DFT results

crystal; symmetry; system; theory; remark; result; experiment
Zr4ZnGa; I422; -; r2SCAN; -; V/N 20.1 Å^3/atom; -
Sc5Hf3N8; R-3m; -; r2SCAN+rVV10; -; "density 7.97 g/cm3; decomposition energy (negative if stable) -7 meV per atom; cohesion energy 7.20 eV atom⁻¹; DOS at EF 0.20 per eV per atom"; -
La6BO6N3; Cmcm; neutral N vacancy; r2SCAN; -; vacancy-induced Δμ_tot 0.00 μ_B; -
SrPb7Zr4Ti4O24 (111); Fmm2; -; r2SCAN; -; surface energy γ 1.01 J m⁻²; -
AgHg8Cd7Se8S8; P1; -; r2SCAN+rVV10; -; magnetic moment per atom 0.00 μ_B/atom; -
2H-CuScO2; -; -; TASK; -; computed Eg^dir − Eg (TASK) 0.01 eV; -
NdPt3 (310); Pm-3m; -; r2SCAN; -; surface energy γ 1.43 J m⁻²; -
ZrWO4; P-1; -; r2SCAN+rVV10; -; V/N 11.6 Å^3/atom; -
ordered Hf0.5Zr0.5AuGa (0001); P-6m2; -; r2SCAN; -; surface energy γ 1.74 J m⁻²; -
BaPtSi3; I4mm; -; r2SCAN; -; ΔHf -0.64 eV atom⁻¹; -
ordered CdGeAs1.5P0.5; C2; -; the study of doping limits (r2SCAN+rVV10, against HSE06's band edges); -; "n-type doping limit (E_CBM − EF) -0.37 eV; lowest Fermi level attainable by p-type doping, referenced to the VBM -0.25 eV; larger of the n-type and p-type doping limits -0.25 eV"; -
Ho4Pd4Ga16H; Cm; nonmagnetic calculation; r2SCAN; -; "density 8.46 g/cm3; DOS at EF 0.25 per eV per atom"; -
Sc5Ru3; P63/mcm; (0001) surface; r2SCAN; -; electron work function 3.31 eV; -
Y3Fe4Al2; P-1; -; r2SCAN; -; bulk modulus B0 82 GPa; -
chalcopyrite CdGeP2 (110); -; -; r2SCAN; -; non-dissociative CH4 adsorption energy with the r2SCAN functional -0.09 eV; -
NaLi2LaBi2; P-3m1; -; r2SCAN+rVV10; -; "density 6.41 g/cm3; decomposition energy (negative if stable) -19 meV per atom; cohesion energy 3.14 eV atom⁻¹"; -
VSbO4 (100); Pnna; -; r2SCAN; -; surface energy γ 0.47 J m⁻²; -
Ca2GaPbN; P2_1/m; -; r2SCANh; -; computed Eg 0.00 eV; -
Hf2Al (310); I4/mcm; -; r2SCAN; -; surface energy γ 2.04 J m⁻²; -
La2SiO4Se; Pbcm; -; r2SCAN+U, at the ground state's structure; -; Ce(III) 5d level depth below EC (est.) 0.61 eV; -
ScCrTeO6; P-31c; -; r2SCAN; -; magnetic moment per atom 0.00 μ_B/atom; -
NaCaVO4; Cmcm; -; r2SCAN; -; "density 3.05 g/cm3; decomposition energy (negative if stable) 13 meV per atom; cohesion energy 5.59 eV atom⁻¹"; -
Pt5Cu2Sn; Pbam; -; r2SCAN; -; ΔHf -0.26 eV atom⁻¹; -
BaCu2GeS4; P3121; -; r2SCAN+rVV10; -; ΔHf -0.98 eV atom⁻¹; -
Ni24Ge8C; Pm-3m; no spin; r2SCAN; -; "density 9.19 g/cm3; cohesion energy 4.75 eV atom⁻¹; DOS at EF 0.509 per eV per atom"; -
In5Se8; F-43m; -; r2SCAN+rVV10; -; V/N 26.7 Å^3/atom; -
Co6Si2B; P-62m; dilute As solute; r2SCAN; -; "As solution energy E_sol 0.17 eV; enthalpy of solution of As at saturation 0.59 eV; change in crystal volume on incorporating a single arsenic impurity 2.8 Å³"; -
β-Ni2As2O7; C2/m; -; r2SCAN+U; -; "elongation of the equilibrium crystal shape 1.337; flatness of the Wulff construction 1.11; fractional area of the dominant set of symmetry-equivalent faces on the Wulff polyhedron 42 %; surface energy weighted by Wulff facet area fractions 0.77 J m⁻²; 5 nm particle formation energy -1.307 eV atom⁻¹; sphericity of the Wulff shape 0.91"; -
B4C; Cm; -; r2SCAN+rVV10; -; "density 2.55 g/cm3; decomposition energy (negative if stable) -45 meV per atom; cohesion energy 6.71 eV atom⁻¹"; "B4C (R-3m): density = 2.5 g/cm³ (bulk ceramic); B4C (rhombohedral, R-3m): cohesive energy = 6.36 eV per atom (atomization energy from thermochemical data at 298 K)"
Fe3Al2Ge (10-10); P-3m1; nonmagnetic calculation; r2SCAN+rVV10; -; electron work function 4.92 eV; -
Pd4AlSb (001); Pnma; -; r2SCAN; -; "E_ads(H) from r2SCAN -0.46 eV; E_ads(S) from r2SCAN -1.241 eV; difference in adsorption energies (H minus S) at the r²SCAN level 0.78 eV"; -
ikunolite (Bi4S3); R-3m; -; HSE06+D3; relaxed again to a c axis 11% shorter than its try's; "bulk modulus K at the HSE06 level 48 GPa; G_HSE06 23 GPa; HSE06 Young's modulus 60 GPa"; -